r²SCAN with the coupling to phonons gives ScAsS (P3m1) (spin-orbit: if heavy) a Sommerfeld coefficient γ in r2SCAN, with any correction for spin-orbit coupling of 2.50 mJ/(mol K²). r²SCAN with the coupling to phonons predicts that Mo2Si (I4/mcm) (spin-orbit: if heavy) has a Sommerfeld coefficient γ in r2SCAN, with any correction for spin-orbit coupling of 7.90 mJ/(mol K²). r²SCAN with the coupling to phonons predicts that ZnTc16Zr4Sc3 (P3m1) (spin-orbit: if heavy) has a Sommerfeld coefficient γ in r2SCAN, with any correction for spin-orbit coupling of 135.54 mJ/(mol K²). r²SCAN with the coupling to phonons gives Li2PdH3 (Immm) (spin-orbit: if heavy) a Sommerfeld coefficient γ in r2SCAN, with any correction for spin-orbit coupling of 3.04 mJ/(mol K²). Eliashberg theory (on r²SCAN's linear response, with PBEsol's spin-orbit correction) predicts that ZnHf3N (Cmcm) has a Sommerfeld coefficient γ in r2SCAN, with any correction for spin-orbit coupling of 10.86 mJ/(mol K²), a superconducting temperature by anisotropic Eliashberg theory in r2SCAN, with any correction for spin-orbit coupling of 1.1 K, an electron-phonon coupling λ of 0.49, a superconducting temperature by isotropic Eliashberg theory of 1.0 K, a spread of the superconducting gap over the Fermi surface in r2SCAN, with any correction for spin-orbit coupling of 33 % and a London penetration depth without defects in r2SCAN, with any correction for spin-orbit coupling of 63 nm. Eliashberg theory (on r²SCAN's linear response, with PBEsol's spin-orbit correction) gives In8AuCa2 (P4/mmm) a Sommerfeld coefficient γ in r2SCAN, with any correction for spin-orbit coupling of 18.24 mJ/(mol K²), a superconducting temperature by anisotropic Eliashberg theory in r2SCAN, with any correction for spin-orbit coupling of 1.8 K, an electron-phonon coupling λ of 0.68, a superconducting temperature by isotropic Eliashberg theory in r2SCAN, with any correction for spin-orbit coupling of 1.7 K, a spread of the superconducting gap over the Fermi surface in r2SCAN, with any correction for spin-orbit coupling of 23 % and a London penetration depth without defects in r2SCAN, with any correction for spin-orbit coupling of 47 nm. Eliashberg theory (on r²SCAN's linear response, with PBEsol's spin-orbit correction) predicts that Zr2BiO2 (I4/mmm) has a Sommerfeld coefficient γ in r2SCAN, with any correction for spin-orbit coupling of 4.97 mJ/(mol K²), a superconducting temperature by anisotropic Eliashberg theory in r2SCAN, with any correction for spin-orbit coupling of 0.2 K, an electron-phonon coupling λ of 0.37, a superconducting temperature by isotropic Eliashberg theory of 0.2 K, a London penetration depth without defects in r2SCAN, with any correction for spin-orbit coupling of 82 nm and a coherence length without defects in r2SCAN, with any correction for spin-orbit coupling of 1994 nm. r²SCAN with the coupling to phonons predicts that Ba4O3 (R-3m) has a Sommerfeld coefficient γ in r2SCAN, with any correction for spin-orbit coupling of 9.62 mJ/(mol K²). Eliashberg theory (on r²SCAN's linear response, with PBEsol's spin-orbit correction) gives TiHfN2 (P4/mmm) a Sommerfeld coefficient γ in r2SCAN, with any correction for spin-orbit coupling of 7.74 mJ/(mol K²), a superconducting temperature by anisotropic Eliashberg theory in r2SCAN, with any correction for spin-orbit coupling of 18.1 K, an electron-phonon coupling λ of 1.04, a superconducting temperature by isotropic Eliashberg theory in r2SCAN, with any correction for spin-orbit coupling of 16.1 K, a spread of the superconducting gap over the Fermi surface in r2SCAN, with any correction for spin-orbit coupling of 64 % and a London penetration depth without defects in r2SCAN, with any correction for spin-orbit coupling of 36 nm. r²SCAN with the coupling to phonons predicts that Cd3Ni3Mg2 (P4/mmm) (spin-orbit: if heavy) has a Sommerfeld coefficient γ in r2SCAN, with any correction for spin-orbit coupling of 10.67 mJ/(mol K²). r²SCAN with the coupling to phonons predicts that NiRuBe2 (Fm-3m) (spin-orbit: if heavy) has a Sommerfeld coefficient γ in r2SCAN, with any correction for spin-orbit coupling of 6.46 mJ/(mol K²). r²SCAN with the coupling to phonons gives CoMgLiB6 (Pmma) (spin-orbit: if heavy) a Sommerfeld coefficient γ in r2SCAN, with any correction for spin-orbit coupling of 5.97 mJ/(mol K²). r²SCAN with the coupling to phonons gives Ba7O6 (P-3m1) (spin-orbit: if heavy) a Sommerfeld coefficient γ in r2SCAN, with any correction for spin-orbit coupling of 8.66 mJ/(mol K²). r²SCAN with the coupling to phonons gives Al2B3 (R-3m) (spin-orbit: if heavy) a Sommerfeld coefficient γ in r2SCAN, with any correction for spin-orbit coupling of 2.88 mJ/(mol K²). r²SCAN with the coupling to phonons gives Y3ZrO (Pm-3m) a Sommerfeld coefficient γ in r2SCAN, with any correction for spin-orbit coupling of 17.12 mJ/(mol K²). r²SCAN with the coupling to phonons predicts that CaBaSi4 (I-4m2) (spin-orbit: if heavy) has a Sommerfeld coefficient γ in r2SCAN, with any correction for spin-orbit coupling of 5.98 mJ/(mol K²).